We ran r²SCAN on Ca2Ag4ZnAl3 in P-4m2 and found that its resistivity times mean free path along worst axis is 14.3 ×10⁻¹⁶ Ω m².